DFT results

Compound & System & Functional & Remark & Molecular adsorption energy (negative if bound) [eV] \\
\hline
clean W(110) & MoF6 adsorbed on a full inhibitor layer of acetic acid (bound by AcOH → C2H3O2* + ½ H2; 7.4 per nm²), less one molecule per cell,, 1.48 nm² of surface per supercell & optB88-vdW//r2SCAN+rVV10 & not checked against measurements; the adsorbed precursor is ionized, so this holds only at about one per cell & -1.81 \\
clean Ru(0001) & MoCl5 adsorbed on a full inhibitor layer of butylphosphonic acid (bound by BuPO3H2 → PC4H10O3* + ½ H2; 5.7 per nm²), less one molecule per cell,, 1.57 nm² of surface per supercell & rev-vdW-DF2//r2SCAN+rVV10 & not checked against measurements; the adsorbed precursor is ionized, so this holds only at about one per cell; the reference layer relaxed to a lower form & -1.56 \\
amorphous Si3N4 with 4.3 NH2 and 4.3 NH per nm² & MoO2Br2 adsorbed on a full inhibitor layer of acetic acid (bound by AcOH + NH2* → C2H3O2* + NH3; 4.3 per nm²), less one molecule per cell,, 1.16 nm² cell & rev-vdW-DF2//r2SCAN+rVV10 & not checked against measurements; one patch of a glass that a learned potential made; the slab has a lower form & -1.07 \\
amorphous HfO2 with 6.7 OH per nm² & (cyclopentadienyl)tris(dimethylamido)hafnium adsorbed on a full inhibitor layer of pyrrole (bound by pyrrole + OH* → C4H4N* + H2O; 3.3 per nm²), 1.19 nm² cell & HSE06-D3(BJ)//r2SCAN+rVV10 & not checked against measurements; one patch of a glass that a learned potential made & -1.11 \\
bare TiN(100) slab & 1,2-ethanedithiol adsorbed, 1.16 nm² of surface per supercell & rev-vdW-DF2//r2SCAN+rVV10 & not checked against measurements; its electronic state is in doubt & -1.10 \\
methylated a-SiO$_2$ representing SiOCH, with surface densities of 2.8 nm⁻² for Si-CH$_3$ and 1.4 nm⁻² for OH & tricarbonyl(trimethylenemethane)ruthenium adsorbed on a full inhibitor layer of methanesulfonic acid (bound by MeSO3H + OH* → CH3SO3* + H2O; 0.7 per nm²), 1.45 nm² of surface per supercell & ωB97M-V//r2SCAN+rVV10 & not checked against measurements; one patch of a glass that a learned potential made; the slab may have a lower form & -0.52 \\
a-Al$_2$O$_3$ (7.2 OH/nm²) & MoOCl4 adsorbed on a full inhibitor layer of (dimethylamino)trimethylsilane (bound by SiMe3(NMe2) + H* → SiC3H9* + C2H7N; 2.7 per nm²), 1.11 nm² of surface per supercell & optB88-vdW//r2SCAN+rVV10 & not checked against measurements; one patch of a glass that a learned potential made; the slab has a lower form & -0.92 \\
amorphous Ta2O5 with 4.7 OH per nm² & bis(ethylcyclopentadienyl)ruthenium adsorbed on a full inhibitor layer of trimethoxy(propyl)silane (bound by Si(nPr)(OMe)3 + H* → SiC5H13O2* + CH4O; 1.6 per nm²), 1.27 nm² cell & r2SCAN+rVV10 & not checked against measurements; one patch of a glass that a learned potential made; the slab has a lower form & -0.93 \\
clean Mo(110) & tetrakis(dimethylamido)hafnium adsorbed on a full inhibitor layer of pyridine (bound by pyridine → C5H4N* + ½ H2; 4.6 per nm²), less one molecule per cell,, 1.54 nm² of surface per supercell & r2SCAN+rVV10 & not checked against measurements & -0.72 \\
clean Cu(111) & HfCl4 adsorbed on a full inhibitor layer of 3-hexyne (bound by hexyne → C6H9* + ½ H2; 2.7 per nm²), 1.48 nm² of surface per supercell & optB88-vdW//r2SCAN+rVV10 & not checked against measurements; the inhibitors move aside, over an unknown barrier & -0.90 \\
a-TiO$_2$ (4.1 OH/nm²) & HfCl4 adsorbed on a full inhibitor layer of (dimethylamino)trimethylsilane (bound by SiMe3(NMe2) + H* → SiC3H9* + C2H7N; 3.4 per nm²), less one molecule per cell,, 1.46 nm² of surface per supercell & r2SCAN+rVV10 & not checked against measurements; includes a rearrangement of the surface; one patch of a glass that a learned potential made & -1.81 \\